First-principles data

Q: What does DFT (r2SCAN) give for the barium thorium antimonide BaThSb₂ (R3̄m, #166)?
A: The a is 4.693 Å, the cell parameter along the c axis is 23.96 Å, the volumetric mass density is 6.682 g/cm3, the average distance from each atom to its closest neighbor is 3.294 Å and the minimum interatomic distance is 3.216 Å.

Q: What does DFT (PBEsol) give for Hf₂Zr₄CO₂ (C2/m, #12)?
A: The DOS near EF (about ±0.4 eV) is 0.795 states/eV per atom, the Voigt–Reuss–Hill shear modulus is 73.66 GPa, the aggregate Young's modulus Y (VRH) is 193.7 GPa, the maximum phonon frequency at Γ (simulation cell) is 571.7 cm-1, the E_mix (ref. Zr₆CO₂ and Hf₆CO₂, both P3̄1m) is -1.620 meV per atom and the ν (Hill average) is 0.315.